Simulation summary

TPSS predicts that TaNbFe4In2 [R-3m] (-1.2% biaxial strain in the (0001) plane) (remark: doubtful) has a density of states within about 0.2 eV of the Fermi energy of 0.119 states/eV per atom.

DFT (PBEsol) predicts that Ruddlesden–Popper Sr4Ti3O10 has an orientationally averaged effective hole mass (harmonic average) of 1.425 m_e.